| crystal | space group | functional | result |
|---|---|---|---|
| LiLuP4O12 | C2/c, #15 | r²SCAN | electric field gradient Vzz at Li -0.185 ×10²¹ V/m²; η of the EFG at Li 0.32; magnitude of the Li quadrupole coupling constant 0.179 MHz; maximum lithium nuclear quadrupole resonance (NQR) frequency 0.091 MHz; electric field gradient Vzz at Lu 9.10 ×10²¹ V/m²; η of the EFG at Lu 0.74 |
| TlAgI2 | I4/mcm, #140 | r²SCAN+rVV10 | electric field gradient Vzz at Tl 2.05 ×10²¹ V/m²; η of the EFG at Tl 0.00; electric field gradient Vzz at Ag -3.10 ×10²¹ V/m²; η of the EFG at Ag 0.00; electric field gradient Vzz at I 9.40 ×10²¹ V/m²; η of the EFG at I 0.44 |
| Li3Ni3IO8 | R-3m, #166 | r²SCAN+U | electric field gradient Vzz at Li -0.119 ×10²¹ V/m²; η of the EFG at Li 0.48; magnitude of the Li quadrupole coupling constant 0.115 MHz; maximum lithium nuclear quadrupole resonance (NQR) frequency 0.060 MHz; electric field gradient Vzz at Ni -11.2 ×10²¹ V/m²; η of the EFG at Ni 0.03 |
| CaRhAs2 | Cmcm, #63 | r²SCAN | electric field gradient Vzz at Ca 0.71 ×10²¹ V/m²; η of the EFG at Ca 0.70; magnitude of the Ca quadrupole coupling constant 0.698 MHz; maximum calcium nuclear quadrupole resonance (NQR) frequency 0.142 MHz; electric field gradient Vzz at Rh -4.01 ×10²¹ V/m²; η of the EFG at Rh 0.01 |
| Ba3SrBr8 | I4/mmm, #139 | r²SCAN+rVV10 | electric field gradient Vzz at Sr 0.007 ×10²¹ V/m²; η of the EFG at Sr 0.00; magnitude of the Sr quadrupole coupling constant 0.055 MHz; maximum strontium nuclear quadrupole resonance (NQR) frequency 0.009 MHz; electric field gradient Vzz at Br 1.91 ×10²¹ V/m²; η of the EFG at Br 0.14 |
| YSb2 | C2/m | r²SCAN+rVV10 | electric field gradient Vzz at Y 1.83 ×10²¹ V/m²; η of the EFG at Y 0.69 |
| La2O2Se | P63/mmc | r²SCAN | electric field gradient Vzz at La -2.06 ×10²¹ V/m²; η of the EFG at La 0.00; magnitude of the La quadrupole coupling constant 10.3 MHz; maximum lanthanum nuclear quadrupole resonance (NQR) frequency 2.20 MHz; electric field gradient Vzz at O -1.24 ×10²¹ V/m²; η of the EFG at O 0.00 |
| YMg2Ga6 | P6/mmm | r²SCAN | electric field gradient Vzz at Ga -6.08 ×10²¹ V/m²; η of the EFG at Ga 0.98; magnitude of the Ga quadrupole coupling constant 25.1 MHz; maximum gallium nuclear quadrupole resonance (NQR) frequency 14.4 MHz |
| Ru4Ga3Al | Pmmm, #47 | r²SCAN | electric field gradient Vzz at Al -0.32 ×10²¹ V/m²; η of the EFG at Al 0.31; magnitude of the Al quadrupole coupling constant 1.13 MHz; maximum aluminum nuclear quadrupole resonance (NQR) frequency 0.334 MHz |
| AgSO3 | P21/c | r²SCAN | electric field gradient Vzz at Ag -4.89 ×10²¹ V/m²; η of the EFG at Ag 0.65; electric field gradient Vzz at S 0.82 ×10²¹ V/m²; η of the EFG at S 0.44; magnitude of the S quadrupole coupling constant 1.37 MHz; maximum sulfur nuclear quadrupole resonance (NQR) frequency 0.709 MHz |
| LiRhGeO4 | Imma, #74 | r²SCAN | electric field gradient Vzz at Ge -5.73 ×10²¹ V/m²; η of the EFG at Ge 0.56; magnitude of the Ge quadrupole coupling constant 27.2 MHz; maximum germanium nuclear quadrupole resonance (NQR) frequency 4.41 MHz |
| Ag2SiF7 | C2/c | r²SCAN+rVV10 | electric field gradient Vzz at Ag -13.4 ×10²¹ V/m²; η of the EFG at Ag 0.82; electric field gradient Vzz at Si -0.31 ×10²¹ V/m²; η of the EFG at Si 0.42 |
| Y2Pd5Ag | Pbam, #55 | r²SCAN | electric field gradient Vzz at Y -0.39 ×10²¹ V/m²; η of the EFG at Y 0.01; electric field gradient Vzz at Ag -7.92 ×10²¹ V/m²; η of the EFG at Ag 0.26 |
| Ti3GaO | Cmcm, #63 | r²SCAN | electric field gradient Vzz at Ga 7.80 ×10²¹ V/m²; η of the EFG at Ga 0.48; magnitude of the Ga quadrupole coupling constant 32.3 MHz; maximum gallium nuclear quadrupole resonance (NQR) frequency 16.7 MHz; electric field gradient Vzz at O 1.33 ×10²¹ V/m²; η of the EFG at O 0.89 |
| C2H18N18 | P-1, #2 | r²SCAN+rVV10 | electric field gradient Vzz at C -0.63 ×10²¹ V/m²; η of the EFG at C 0.81 |
| Y5Bi4As | I4/mmm, #139 | r²SCAN+rVV10 | electric field gradient Vzz at As -5.39 ×10²¹ V/m²; η of the EFG at As 0.00; magnitude of the As quadrupole coupling constant 40.6 MHz; maximum arsenic nuclear quadrupole resonance (NQR) frequency 20.3 MHz |
| C12H36Br2P4Tc | I-42m | r²SCAN+rVV10 | electric field gradient Vzz at Tc -27.8 ×10²¹ V/m²; η of the EFG at Tc 0.68; magnitude of the Tc quadrupole coupling constant 86.7 MHz; maximum technetium nuclear quadrupole resonance (NQR) frequency 13.9 MHz; electric field gradient Vzz at P -9.12 ×10²¹ V/m²; η of the EFG at P 0.08 |
| TaRu2P | Cmcm, #63 | r²SCAN | electric field gradient Vzz at Ta -3.61 ×10²¹ V/m²; η of the EFG at Ta 0.92; magnitude of the Ta quadrupole coupling constant 277 MHz; maximum tantalum nuclear quadrupole resonance (NQR) frequency 54.0 MHz; electric field gradient Vzz at Ru -3.80 ×10²¹ V/m²; η of the EFG at Ru 0.26 |
| Sr2ScNi9 | R-3m | r²SCAN | electric field gradient Vzz at Sr -2.89 ×10²¹ V/m²; η of the EFG at Sr 0.00; magnitude of the Sr quadrupole coupling constant 21.3 MHz; maximum strontium nuclear quadrupole resonance (NQR) frequency 3.55 MHz; electric field gradient Vzz at Sc 3.76 ×10²¹ V/m²; η of the EFG at Sc 0.00 |
| La2Ag3Al | Cm, #8 | r²SCAN | electric field gradient Vzz at Al 1.27 ×10²¹ V/m²; η of the EFG at Al 0.01; magnitude of the Al quadrupole coupling constant 4.48 MHz; maximum aluminum nuclear quadrupole resonance (NQR) frequency 1.35 MHz |
| ZrTiPdCu | P4mm, #99 | r²SCAN | electric field gradient Vzz at Zr 1.90 ×10²¹ V/m²; η of the EFG at Zr 0.00; magnitude of the Zr quadrupole coupling constant 8.09 MHz; maximum zirconium nuclear quadrupole resonance (NQR) frequency 2.43 MHz; electric field gradient Vzz at Ti 1.49 ×10²¹ V/m²; η of the EFG at Ti 0.00 |
| NaTbSe2 | R-3m, #166 | r²SCAN+rVV10 | electric field gradient Vzz at Na -0.083 ×10²¹ V/m²; η of the EFG at Na 0.00; magnitude of the Na quadrupole coupling constant 0.210 MHz; maximum sodium nuclear quadrupole resonance (NQR) frequency 0.105 MHz; electric field gradient Vzz at Se 0.00 ×10²¹ V/m² |
| AgAlF5 | Immm, #71 | r²SCAN | electric field gradient Vzz at Ag 24.0 ×10²¹ V/m²; η of the EFG at Ag 0.16; electric field gradient Vzz at Al -0.96 ×10²¹ V/m²; η of the EFG at Al 0.94; magnitude of the Al quadrupole coupling constant 3.41 MHz; maximum aluminum nuclear quadrupole resonance (NQR) frequency 0.910 MHz |
| Cr2TiSe4 | Cm | r²SCAN | electric field gradient Vzz at Ti -2.78 ×10²¹ V/m²; η of the EFG at Ti 0.25; magnitude of the Ti quadrupole coupling constant 16.6 MHz; maximum titanium nuclear quadrupole resonance (NQR) frequency 3.53 MHz |
| CoSb2F12 | P-1 | r²SCAN+U+rVV10 | electric field gradient Vzz at Co 8.81 ×10²¹ V/m²; η of the EFG at Co 0.18; magnitude of the Co quadrupole coupling constant 89.5 MHz; maximum cobalt nuclear quadrupole resonance (NQR) frequency 19.1 MHz; electric field gradient Vzz at Sb 5.15 ×10²¹ V/m²; η of the EFG at Sb 0.24 |
| CsAgPbF6 | P312, #149 | r²SCAN | electric field gradient Vzz at Pb 2.30 ×10²¹ V/m²; η of the EFG at Pb 0.00; electric field gradient Vzz at F 12.4 ×10²¹ V/m²; η of the EFG at F 0.28 |
| Y6NiI10 | P-1, #2 | r²SCAN+rVV10 | electric field gradient Vzz at Ni -1.10 ×10²¹ V/m²; η of the EFG at Ni 0.41; magnitude of the Ni quadrupole coupling constant 4.31 MHz; maximum nickel nuclear quadrupole resonance (NQR) frequency 2.22 MHz |
| TaRh6Zn5 | Cmmm, #65 | r²SCAN | electric field gradient Vzz at Ta -1.19 ×10²¹ V/m²; η of the EFG at Ta 0.13; magnitude of the Ta quadrupole coupling constant 91.4 MHz; maximum tantalum nuclear quadrupole resonance (NQR) frequency 19.5 MHz |
| Hf3Au4Al2 | C2/m, #12 | r²SCAN | electric field gradient Vzz at Al 3.19 ×10²¹ V/m²; η of the EFG at Al 0.26; magnitude of the Al quadrupole coupling constant 11.3 MHz; maximum aluminum nuclear quadrupole resonance (NQR) frequency 3.35 MHz |
| Ca3SbO6 | R-3, #148 | r²SCAN | electric field gradient Vzz at Ca -1.64 ×10²¹ V/m²; η of the EFG at Ca 0.54; magnitude of the Ca quadrupole coupling constant 1.62 MHz; maximum calcium nuclear quadrupole resonance (NQR) frequency 0.336 MHz |
| ErMgSn | I4/mmm, #139 | r²SCAN | electric field gradient Vzz at Mg 0.47 ×10²¹ V/m²; η of the EFG at Mg 0.15; magnitude of the Mg quadrupole coupling constant 2.28 MHz; maximum magnesium nuclear quadrupole resonance (NQR) frequency 0.682 MHz; electric field gradient Vzz at Sn 6.49 ×10²¹ V/m²; η of the EFG at Sn 0.00 |
| ScZr2Fe | Pnma, #62 | r²SCAN | electric field gradient Vzz at Sc -1.91 ×10²¹ V/m²; η of the EFG at Sc 0.14; magnitude of the Sc quadrupole coupling constant 10.2 MHz; maximum scandium nuclear quadrupole resonance (NQR) frequency 2.17 MHz; electric field gradient Vzz at Zr -6.67 ×10²¹ V/m²; η of the EFG at Zr 0.58 |